Crystal, Symmetry, System, Method, Remark, Result
elementary step *Al(CH3)3Cl + *WCl5 → *Al(CH3)2Cl + *W(CH3)Cl5 on the W(110) surface, -, -, harmonic transition-state theory on rev-vdW-DF2, "this method missed its lab check on barriers; a bond is so stretched that an adsorbate may be little more than its pieces; the path may not begin at the reactant's pose; only an estimate, as no saddle converged", "log10 of the forward rate constant in s⁻¹ (200 °C, per site at unit coverages) -19.0; log10 of the forward rate constant in s⁻¹ (300 °C, per site at unit coverages) -13.2; log10 of the forward rate constant in s⁻¹ (400 °C, per site at unit coverages) -9.2"
"HfCp(NMe2)3 adsorbed on hydroxylated anatase TiO2(001), with 4.7 terminal OH per nm²", -, "not dissociated, surface concentration 0.78E14 cm-2", r2SCAN+rVV10, "the real surface's reconstruction is left out; at best metastable, as a reacted form is lower in r2SCAN+rVV10", net Bader charge on the adsorbate 0.18 e; vacuum level shift on adsorption -1.10 eV
3C-silicon carbide, -, "Cd-on-Si substitution (CdSi), N_defect = 1e20 cm^-3, charge state -2, free-carrier scattering omitted", HSE06 (partly with r2SCAN force constants) + T-matrix and Boltzmann transport, "the same calculation in r2SCAN missed its lab check on dopants that give free carriers; the defect's scattering is probably a little low; from a small supercell, whose images affect the defect strongly", mean phonon-defect scattering rate from the force-constant change alone (2 THz) 0.060 ns⁻¹; mean phonon-defect scattering rate from the force-constant change alone (3 THz) 0.31 ns⁻¹; mean phonon-defect scattering rate from the force-constant change alone (4 THz) 1.3 ns⁻¹; mean phonon-defect scattering rate from the force-constant change alone (6 THz) 24 ns⁻¹; mean phonon-defect scattering rate from the force-constant change alone (8 THz) 140 ns⁻¹; mean phonon-defect scattering rate from the force-constant change alone (12 THz) 72 ns⁻¹
tetragonal germanium dioxide, -, "oxygen divacancy (VO–VO), most stable configuration of each charge state", DD-r2SCAN, not checked against measurements, lowest principal value of the elastic dipole (positive if it expands the crystal) (charge 0) -8.7 eV; middle principal value of the elastic dipole (positive if it expands the crystal) (charge 0) 3.1 eV; highest principal value of the elastic dipole (positive if it expands the crystal) (charge 0) 8.7 eV
Ga2O3 (gallium oxide), "C2/m, monoclinic", "β-Ga2O3 structure, b < c < a, β = 104°, (100)[00-1] shear, other stress components relaxed", HSE06 on r2SCAN geometries, the same calculation in r2SCAN missed its lab check, ideal shear strength (estimated at r2SCAN's peak strain) 15.1 GPa
amorphous In-Ga-Zn oxide (In:Ga:Zn = 4:1:1), -, "In atom (neighbours O at 2.10, 2.15, 2.25, 2.28 and 2.29 Å; H at 2.09 Å; nearest metal Zn at 3.14 Å; 2.09 Å from the defect) at an O vacancy holding two H (charge 0; as two H on metals; the missing O was bonded to 3 In and 1 Ga; nearest metals In at 2.2 Å, In at 2.2 Å, In at 2.2 Å, Ga at 2.3 Å and In at 3.1 Å)", HSE06 on r2SCAN geometries, "such values missed their lab check, which had only other elements; a learned potential made the glass", quadrupole coupling C_Q of ¹¹⁵In 211 MHz; field-gradient asymmetry η 0.63
clean InP(110) slab, -, "Hf atom (in C6H18HfN3; bonded to 3 N, and to P of the surface) of the adsorbed product of the step Hf(NMe2)4 → Hf(NMe2)3* + NMe2*, areal coverage of 0.68 per square nanometer", r2SCAN ΔSCF on r2SCAN+rVV10 geometries, "its lab check passed, but had no case like this; its calibration, in a metal, may not carry over; the product may have lower forms; less sure for a transition metal in a compound", "core-level Hf 4f7/2 binding energy (from the vacuum level of the adsorbate-free surface, calibrated to one measured line) 20.89 eV"
ZnInGaO4 (indium gallium zinc oxide), "R3m, rhombohedral", "La-on-Ga substitution (LaGa), growth conditions chosen to minimise the dopant's formation energy, chemical potentials of -7.9 eV (La) and -3.76 eV (Ga) referenced to the elements", r2SCAN with HSE06 band edges + a polaron self-interaction correction, not converged with the cell's size; not checked against measurements, formation energy with Fermi level at valence band top (charge +1) 1.87 eV
gaseous Mo(CO)3⁻, -, anion of: tricarbonylmolybdenum, ωB97M-V//ωB97X-D3(BJ), -, ground-state spin multiplicity 2
α-Al2O3, R-3c, "interstitial H, net spin 0 μB at charge +1 and 1 μB at charge 0", HSE06, one charge is never the lowest (negative U), transition level above valence band (+1/0) 6.07 eV; transition level below conduction band (+1/0) 2.04 eV
gaseous Rh(iPr-amd)(CO)2⁻, -, "doublet, anion of: dicarbonyl(N,N'-diisopropylacetamidinato)rhodium", ωB97X-D3(BJ), -, shortest Rh-N distance (center to ligand) 2.237 Å; longest Rh-N distance (center to ligand) 2.257 Å; Rh-C distance (center to ligand) 1.844 Å; C-Rh-C angle 94 degrees; smallest C-Rh-N angle 107 degrees; largest C-Rh-N angle 154 degrees
amorphous MoO3 with 4.1 OH/nm² (model of the native oxide on Mo), -, "reaction Ru(tmm)(CO)3 → Ru(tmm)(CO)2* + CO (Ru(tmm)(CO)3 = tricarbonyl(trimethylenemethane)ruthenium) at a full inhibitor layer of (dimethylamino)trimethylsilane (bound by SiMe3(NMe2) + H* → SiC3H9* + C2H7N; 2.7 per nm²), less one molecule per cell,, 1.46 nm² of surface per supercell", optB88-vdW//r2SCAN+rVV10, "not checked against measurements; from a constrained structure, not a true saddle; one patch of a glass that a learned potential made", "transition-state energy (relative to the separated reactants) 0.75 eV; shift of the transition-state energy by the inhibitor (inhibited less uninhibited surface, each at its best site) -0.16 eV"
"BCl3 + SiH4 → BCl2SiH3 + HCl (silylation, gas phase)", -, -, ωB97M-V//ωB97X-D3(BJ), not checked against measurements, "activation enthalpy at 298 K (from separated reactants, singlet path) 187.6 kJ/mol"
α-cristobalite SiO2(101) with 4.9 single silanols per nm², -, "etch step (*O)SiF3 + HCl(g) → *OH + SiClF3(g) (HCl breaking the last Si-O back bond; once the site has reacted with 2 HF), 1.63 nm² cell", transition-state theory on rev-vdW-DF2//r2SCAN+rVV10, r2SCAN+rVV10 missed its lab check on barriers, "log10 of the rate of crossing the barrier in s⁻¹ (from the gas at 1 Torr, per free site, 25 °C) -13.5; log10 of the rate of crossing the barrier in s⁻¹ (from the gas at 1 Torr, per free site, 250 °C) -6.9; log10 of the rate of crossing the barrier in s⁻¹ (from the gas at 1 Torr, per free site, 600 °C) -3.3; log10 of the rate constant of crossing the barrier in s⁻¹ (from the adsorbed state, 25 °C) -10.8; log10 of the rate constant of crossing the barrier in s⁻¹ (from the adsorbed state, 250 °C) -1.2; log10 of the rate constant of crossing the barrier in s⁻¹ (from the adsorbed state, 600 °C) 3.9"
Cl-terminated Si(001)-(2×1), -, "reaction PH3(g) + Cl* → PH2* + HCl(g) (exchange with a surface group; the two bonds swap partners) at a surface Si atom, slab model with a 2.36 nm² lateral cell", rev-vdW-DF2//r2SCAN+rVV10, not checked against measurements; includes a rearrangement after desorption, desorption energy of the gaseous product -0.29 eV
rock-salt magnesium oxide, -, "oxygen–magnesium divacancy (VO–VMg), most stable configuration of each charge state", DD-r2SCAN, not checked against measurements, transition level above valence band (-1/-2) 6.32 eV; pressure coefficient of the transition level's height above the valence band (-1/-2) 18 meV/GPa; pressure coefficient of the transition level's depth below the conduction band (-1/-2) 46 meV/GPa
amorphous In2O3, -, "H atom (of a hydroxyl; nearest O at 0.967 and 2.33 Å; its O has In at 2.16 Å (which has 5 O), In at 2.33 Å (5 O), In at 2.34 Å (6 O)) at interstitial H (charge +1; as a hydroxyl; nearest metals In at 2.7 Å, In at 2.7 Å, In at 2.7 Å, In at 2.8 Å and In at 2.9 Å)", r2SCAN, "such values missed their lab check, which had only other elements; a learned potential made the glass", quadrupole coupling C_Q of ²H 0.298 MHz; field-gradient asymmetry η 0.03
a free-standing (110) film of 10 cation layers cut from zinc blende (F-43m) AlN, -, "indexed on a 4.4 × 4.4 × 4.4 Å cell, bare", r2SCAN+rVV10, not checked against measurements, surface stress along the cell's 3.08 Å edge (positive if tensile) -1.90 N/m; surface stress perpendicular to the cell's 3.08 Å edge (positive if tensile) 0.10 N/m; magnitude of the shear surface stress along the cell's 3.08 Å edge 0.01 N/m
gaseous LuO, -, name: lutetium monoxide, B2GP-PLYP-D3(BJ)//ωB97X-D3(BJ), not checked against measurements, vertical ionization energy 6.79 eV; adiabatic ionization energy 6.82 eV; vertical electron affinity 1.43 eV; adiabatic electron affinity 1.52 eV; anion vertical detachment energy 1.51 eV
Ru(0001) surface covered by a quarter monolayer of oxygen on hcp sites in a (2×2) pattern, -, "butanethiol adsorbed, 1.01 nm² of surface per supercell", transition-state theory on optB88-vdW//r2SCAN+rVV10, not checked against measurements, Arrhenius activation energy of molecular desorption (250 °C) 1.64 eV; log10 of the rate constant of molecular desorption in s⁻¹ (150 °C) -1.5; log10 of the rate constant of molecular desorption in s⁻¹ (250 °C) 2.3; log10 of the rate constant of molecular desorption in s⁻¹ (350 °C) 4.8; log10 of the rate constant of molecular desorption in s⁻¹ (450 °C) 6.6
"gas-phase dissociative ionization e⁻ + 1,4-C6H4F2 → C6H3F2⁺ (SMILES Fc1[c]cc(F)cc1) + H + 2 e⁻", -, "parent molecule: 1,4-difluorobenzene", CCSD(T)//ωB97X-D3(BJ), -, thermochemical threshold energy at 0 K 14.20 eV
Mo(110) with its terrace covered by 0.9 F per nm², -, "etch step *MoO2 + *F → MoO2F(g) (the Mo is an adatom, and takes F from the terrace), periodic surface cell, 1.12 nm² in area", r2SCAN+rVV10, not checked against measurements, "reaction energy (to the adsorbed products, before desorption) 0.42 eV; reaction energy (to the adsorbed product in its lowest form found) -0.04 eV"
cyclo[CH2CH2CH2CHCH] on Si-terminated PtSi(011) (axes b < a < c), -, -, detailed balance with unit sticking on RPBE//rev-vdW-DF2, the same calculation in rev-vdW-DF2 missed its lab check on binding energies, log10 of the desorption rate constant in s⁻¹ (200 °C) 9.1; log10 of the desorption rate constant in s⁻¹ (300 °C) 10.7; log10 of the desorption rate constant in s⁻¹ (400 °C) 11.7
borophosphosilicate glass (BPSG) with 3 B and 2 P atoms per 14 Si atoms (Si28B6P4O75 cell), -, "one NO molecule, most favorable site in one cell, center to nearest glass atom 3.02 Å before insertion, shortest contact after insertion 2.90 Å for N–O", r2SCAN on r2SCAN+rVV10 geometries, not checked against measurements; the glass is a bond-switching model; the search can miss sites where the gas takes an electron or reacts, "solution energy (from the free gas, negative if bound) -0.14 eV"